## Y4In5Ga2 in P2/m
DFT-r2SCAN results
ε″ (interband, 0.5 eV): 65
ε″ (interband, 0.75 eV): 47
ε″ (interband, 1 eV): 30
ε″ (interband, 1.25 eV): 29
ε″ (interband, 1.5 eV): 23
ε″ (interband, 2 eV): 20

## orthorhombic Y4RuSe3 in Cmmm
DFT-r2SCAN results
Bader partial charge averaged over Y sites: 1.70 e
Bader partial charge averaged over Ru sites: -2.32 e
Bader partial charge averaged over Se sites: -1.50 e

## cubic Zn4B6O12Se in I-43m
DFT-r2SCAN results
Bader volume averaged over Zn sites: 10.6 Å3
Bader volume averaged over B sites: 1.2 Å3
Bader volume averaged over O sites: 12.3 Å3
Bader volume averaged over Se sites: 29.5 Å3

## C16H16O6 in P-1
r2SCAN+rVV10 results
energy above the hull (EAH): 226 meV atom⁻¹
cohesive energy: 4.99 eV per atom
volumetric mass density: 1.48 g/cc

## orthorhombic AgCrSnSe4 in Imma
r2SCAN shifted to the HSE06 gap results
na(589 nm): 3.80
nb(589 nm): 3.70
refractive index along the c axis at 589 nm: 3.83

## monoclinic K5Pb2S5 in C2/m
r2SCAN+rVV10 results
number of electrons in occupied 3p states per K atom: 6.0
centroid of the occupied K 3p PDOS (EF = 0): -14.34 eV
number of electrons in occupied 6s states per Pb atom: 1.8
centroid of the occupied Pb 6s PDOS (EF = 0): -7.97 eV
number of electrons in occupied 6p states per Pb atom: 1.8
number of electrons in occupied 3p states per S atom: 5.0

## Sm3CoGaS7 in P63
DFT-r2SCAN results
number of electrons in occupied 5d states per Sm atom: 1.8
number of electrons in occupied 3d states per Co atom: 7.4
mean energy of the filled cobalt 3d states measured from the valence band edge: -2.44 eV
number of electrons in occupied 4s states per Ga atom: 0.9
mean energy of the filled gallium 4s states measured from the valence band edge: -7.96 eV
number of electrons in occupied 4p states per Ga atom: 1.7

## C20H16F8I4O4 in P-1
r2SCAN+rVV10 results
shortest C–H bond length: 1.09 Å
shortest C–F bond length: 1.33 Å
C–C nearest-neighbor distance: 1.39 Å
shortest C–O bond length: 1.42 Å
shortest C–I bond length: 2.08 Å

## MgAuZn4 in F-43m
DFT-r2SCAN results
C11: 115 GPa
C12: 89.6 GPa
C44: 42.8 GPa

## monoclinic Ba3Au4Ge2 in C2/m
DFT-r2SCAN results
wavelength at the reflectance minimum: 390 nm
minimum reflectance of the dip: 24 %

## monoclinic FeNi4Pd in C2/m
DFT-r2SCAN results
Fe local moment: 3.20 Bohr magnetons
Pd local moment: 0.33 Bohr magnetons

## MnV2O6 in C2/c
r2SCAN+U results
C46: -3.3 GPa

## rhombohedral Y3Ag2Zn7 in R-3m
DFT-r2SCAN results
real part of the relative permittivity at 633 nm: -9.7
imaginary dielectric function ε2(633 nm): 7.9

## orthorhombic Sr5CaAs4 in Immm
r2SCAN+rVV10 results
C44: 8.6 GPa
C55: 12.3 GPa
C66: 21.7 GPa

## rhombohedral K3Au3Sb2 in R-3m
DFT-HSE06 results
theoretical direct gap Eg^dir: 1.42 eV
theoretical band gap in the presence of spin-orbit coupling: 1.10 eV
theoretical Eg^dir (with SOC): 1.10 eV

## hexagonal Gd2Be2GeSi in P-6m2
DFT-r2SCAN results
ratio of absorption cross-section to particle volume for a small sphere suspended in water at wavelengths of 400 to 700 nm: 14 μm²/μm³
ratio of absorption cross-section to particle volume for a small sphere suspended in water at wavelengths of 700 to 1350 nm: 3.8 μm²/μm³